Simulation summary

LAK on r²SCAN geometries gives a Ga atom (bonded to 5 O; to 4 O without the defect; 2.46 Å from the defect) at interstitial H (charge -1; as a hydroxyl; nearest metals Zn at 2.4 Å, Ga at 2.4 Å, Ga at 2.5 Å, Ga at 2.6 Å and In at 2.7 Å) in amorphous InGaZnO4 of low density (5.53 g/cm³) (remark: such values missed their lab check; a learned potential made the glass; metals trap two of the electrons, and in HSE06 such forms are almost never as stable as charge +1; includes a lasting rearrangement of the glass) a quadrupole coupling C_Q of ⁷¹Ga of 15.1 MHz.